a near-interfacial C_i defect in the SiO2-on-4H-SiC(1-100) structure (1.0 Å into the amorphous SiO2 from interface 1, bonded to 1 C + 1 O at charge +2, bonded to 1 O at charge -2, Fermi level at the VBM of 4H-SiC, against graphite) was studied in HSE (remark: one site in one model; includes a wider rearrangement of the stack; its rebonding leaves an atom further out short of a bond; not checked against measurements), where its formation energy, charge state +1 equals -0.27 eV, its formation energy, charge state 0 equals 1.23 eV, its formation energy, charge state -1 equals 4.00 eV and its formation energy, charge state -2 equals 7.47 eV. Within r2SCAN+rVV10, the CsCl-type IrAl(110) / one sheet of graphene / CsCl-type IrAl(110) junction (bottom→top, matched at 4:10:4 surface cells, ≤ 1.4% strain, relative twists 6° then 6° between adjacent close-packed rows, zigzag edge direction of the sheet) (remark: the same calculation in r2SCAN missed its lab check; an idealized interface) is found to have a work of adhesion (between the graphene and the upper IrAl) of 0.45 J/m². A Si atom (bonded to 2 H and 2 N, and to N of the surface) of intact adsorbed SiH2(NHtBu)2 on pristine β-Si3N4(0001) (surface coverage 0.67 nm⁻²) was studied in r2SCAN+rVV10 (remark: the surface is metastable, as it has a lower form; partly dissociated, with a bond stretched by over 18%; at best metastable, as a reacted form is lower), where its d(Si–H) equals 1.47 Å, its length of the shortest silicon–nitrogen bond equals 1.93 Å, its largest bond length d(Si–N) equals 2.17 Å, its bond length between adsorbate Si and surface N equals 1.75 Å and its height above the topmost non-hydrogen atom of the adsorbate-free surface equals 1.3 Å. the Ti adatom on Si/Ti-terminated C54 TiSi2(100) (as-cut bulk termination, a the shortest axis, c the longest axis) was studied in RPBE (remark: the same calculation in r2SCAN missed its lab check on pure metals' adatoms; a lower path may exist; may depend on the cell's size; may not be converged with the cell's size; uses lower magnetic states in which it wasn't relaxed; this ideal face wouldn't be stable in equilibrium; the path runs obliquely to this direction), where its migration barrier along [0-11] equals 2.01 eV and its E_m along [0-11] (from the lowest metastable state on the path) equals 0.81 eV.